First-principles data

formula  symmetry  case  theory  remark  surface formation energy [J/m2]
LaLi6Sb3  R-3m  (0001) surface  r2SCAN meta-GGA  may be polar  0.57
Zr3Lu4O12  P-1  (1 1 1) surface  r2SCAN+rVV10  -  1.20
CoSbSe  P213  (100) surface, no spin  r2SCAN meta-GGA  -  0.90
InAu3Ag3  Ama2  (0 0 1) surface, alt. termination  r2SCAN meta-GGA  -  0.83
Cu2Se  P21/c  (1 0 0) surface  r2SCAN+rVV10  -  0.20
Cd3HgSb3As2P3  P21  (1 1 2) surface  r2SCAN meta-GGA  may be polar  0.49
KTeO3  I4  (1 1 2) surface  r2SCAN meta-GGA  -  0.40
LuBN2  P21  (0 0 1) surface  r2SCAN meta-GGA  -  1.66
Tl2SiTe4  P21/c  (010) surface  r2SCAN+rVV10  -  0.29
BeGeAs2  I-42d  (1 0 0) surface  r2SCAN meta-GGA  -  0.98
Ga2Zn4NbTa  P4/mmm  (1 1 2) surface  r2SCAN meta-GGA  -  1.70
SbTe4  R-3m  (0001) surface  r2SCAN+rVV10  perhaps lowered by a distortion  0.29
CdAgCsTe2  Pnma  (2 1 0) surface  r2SCAN+rVV10  -  0.38
Mn2Os3C  P-6m2  (10-10) surface  r2SCAN meta-GGA  -  2.86
ordered Ga0.625Al0.375As  P-4  (1 0 2) surface  r2SCAN meta-GGA  -  0.77
YGe3  Cmcm  (1 3 0) surface  r2SCAN+rVV10  -  1.12
MoW5  Cmmm  (1 1 1) surface  r2SCAN+rVV10  -  4.11
AlCdSiAs3  P21  (1 0 0) surface  r2SCAN meta-GGA  -  0.57
Ge5S18  P2  (1 1 -1) surface  r2SCAN+rVV10  -  0.33
Zn3CdMg2Sr3Sb6  P2/m  (1 0 0) surface  r2SCAN meta-GGA  -  0.41
BiSr4SbTe  I212121  (0 1 0) surface, alt. termination  r2SCAN+rVV10  -  0.66
Cu4SiS5  I-4  (1 1 2) surface  r2SCAN meta-GGA  -  0.58
SnTe3O8  Ia-3  (3 0 1) surface  r2SCAN+rVV10  -  0.85
Sr3UO6  P21/c  (001) surface  r2SCAN meta-GGA  -  0.96